L12 Fe3Pt [Pm-3m]; DFT (r2SCAN); net moment 2.35 μB per atom [measured: saturation moment per atom = 2.2 μB (Cu3Au (L1_2) type, ordered, extrapolated to 0 K, magnetization)]
Nb4Pt4In3Ga [Pmm2]; r2SCAN+rVV10; net moment 0.00 μB per atom
BaLa3Ga4 [Pmm2]; r2SCAN+rVV10; net moment 0.00 μB per atom
Li3SbO4 (lithium orthoantimonate) [I-43m]; DFT (r2SCAN); net moment 0.00 μB per atom
Nd2Te3 (neodymium(III) telluride) [Pnma]; DFT (r2SCAN) (remark: 4f moments left out); net moment 0.00 μB per atom
Li2ThPt3 [P6/mmm]; DFT (r2SCAN); net moment 0.00 μB per atom
Cr3C14Te6 [P-3]; DFT (r2SCAN) (remark: the magnetic order is undecided); net moment 0.33 μB per atom
MgCdBe2Te4 [I-4]; r2SCAN+rVV10; net moment 0.00 μB per atom
TiTa2CN2 [P63mc]; DFT (r2SCAN); net moment 0.00 μB per atom
SrAgCuSiTe4 [I-4]; DFT (r2SCAN); net moment 0.00 μB per atom
Eu4MgC3P2 [C2]; DFT (r2SCAN) (remark: the magnetic order is undecided); net moment 2.80 μB per atom
CsKSn2O3 [R-3m]; DFT (r2SCAN); net moment 0.00 μB per atom
K2LiVSe4 [Fddd]; r2SCAN+rVV10; net moment 0.00 μB per atom
La3Lu3MoSb2 [P-62m]; DFT (PBEsol); net moment 0.00 μB per atom
Zn6As3Br2Cl [I212121]; DFT (r2SCAN); net moment 0.00 μB per atom
CsMgBi [Pnma]; r2SCAN+rVV10; net moment 0.00 μB per atom
V4TcRu [Cmmm]; DFT (r2SCAN); net moment 0.00 μB per atom
CoSi4 [P4/mmm]; DFT (PBEsol); net moment 0.00 μB per atom
ordered Mg0.5Cd0.5As2 [P21/c]; DFT (r2SCAN); net moment 0.00 μB per atom
UReB4 [P2/m]; DFT (r2SCAN); net moment 0.00 μB per atom
BaMgPd [P4/nmm]; DFT (PBEsol); net moment 0.00 μB per atom
FeBeAl [C2]; DFT (r2SCAN); net moment 0.00 μB per atom
V3Pd21In8 [Fm-3m]; DFT (r2SCAN); net moment 0.00 μB per atom
K2NbSe2 [R3m]; r2SCAN+rVV10; net moment 0.00 μB per atom